{"formula": "free-standing single-layer graphene", "case": "one impact of a neutral 50 eV Ar atom, 75° off normal, 0 K slab, initial line of flight 1.77 and 1.39 Å from two C atoms of the top layer, depth z positive into the slab from the outermost host atom", "xc": "r2SCAN molecular dynamics", "remark": "one trajectory, not a mean", "instantaneous penetration depth of the projectile at 25.9 fs [angstrom]": -2.49, "instantaneous penetration depth of the projectile at 30.1 fs [angstrom]": -2.34, "instantaneous penetration depth of the projectile at 50.7 fs [angstrom]": -1.94, "instantaneous penetration depth of the projectile at 69.2 fs [angstrom]": -2.20, "instantaneous penetration depth of the projectile at 91.2 fs [angstrom]": -2.93, "instantaneous penetration depth of the projectile at 113.1 fs [angstrom]": -3.73}
{"formula": "hydroxylated monoclinic HfO2(-111), with 2.3 terminal OH and 2.3 bridging OH per nm², after adding 3.1 HF per nm²", "case": "one impact of a neutral 25 eV Ar atom, incidence: normal, impact parameters: 0.31 Å (Hf, 2.1 Å deep) and 1.68 Å (O, 1.6 Å deep), slab temperature: 0 K, depth origin: topmost host atom, positive downward", "xc": "r2SCAN molecular dynamics", "remark": "one trajectory, not a mean", "instantaneous penetration depth of the projectile at 39.6 fs [angstrom]": 0.22, "instantaneous penetration depth of the projectile at 48.6 fs [angstrom]": -0.41, "instantaneous penetration depth of the projectile at 57.6 fs [angstrom]": -1.05, "instantaneous penetration depth of the projectile at 66.6 fs [angstrom]": -1.70, "instantaneous penetration depth of the projectile at 75.6 fs [angstrom]": -2.35, "instantaneous penetration depth of the projectile at 84.6 fs [angstrom]": -3.01}